Calculated properties

formula, space group, system, method, remark, result
tetragonal MnV₂O₄, "I4₁/amd, no. 141", "In_{Mn}, 1 out of 4", DFT (r2SCAN), not the ground state, density of states within about 0.4 eV of the Fermi energy 0.422 states/eV per atom; near-E_F spin polarization 99.81 %; net spin magnetization integrated over the cell 32 μB; maximum site-projected spin moment 4.166 μB
In₁₂Se₃S, "R3̄m, no. 166", -, DFT (PBEsol), -, cell volume per atom 26 Å3/atom